| Crystal | System | Method | Remark | Total barrier to moving the same area of domain wall with no defect present [eV] |
|---|---|---|---|---|
| (La_Hf, V_O) defect pair at the 180° domain wall parallel to (010) in the polar orthorhombic Pca2₁ phase of HfO2 | wall: locally Pbca with tetragonal pattern reversed and polar layers in register, charge: +1, defect positions: (0, 0, 0) and (0.25, -0.25, 0.25) in nonpolar parent cell, site: O (CN 3), wall area per complex: 53 Å², wall motion: O crosses cation plane | LDA on r2SCAN+rVV10 geometries | not checked against measurements | 0.840 |